First-principles data

* tetragonal Cs8Pt [I4/m], compare: mixture: PBEsol volume in PBEsol 84.21 Å³ per atom, formation energy in PBEsol 0.059 eV per atom
* monoclinic Cu2O2Pb [C2/c], temperature: 300: r2SCAN+U lattice thermal conductivity along c at 300 K by the Boltzmann equation in r2SCAN+U 3.20 W/(m K)
* trigonal LiPd2RhRu4 [P-3m1]: r2SCAN density 10.98 g/cm³, energy above competing phases 46 meV/atom, cohesive energy 5.14 eV/atom, states at Fermi level 0.88 per eV per atom
* tetragonal CrLiMnO4 [P4_122]: r2SCAN+U volume 10 Å³ per atom
* orthorhombic AlMnSi [Fdd2]: Meep, on r2SCAN+rVV10 with the gap of HSE06 wire-grid transmittance at 365 nm 58 %
* orthorhombic NiO6Pt3 [Cmmm]: r2SCAN+U shear modulus 75 GPa, Young's modulus 202 GPa
* Al3S4 [Fd-3m]: r2SCAN bulk modulus 91 GPa
* Na3P [P213]: r2SCAN energy of formation -0.4 eV per atom [measured: Na3P (Na3As type, P63/mmc): formation enthalpy -32 kcal/mol]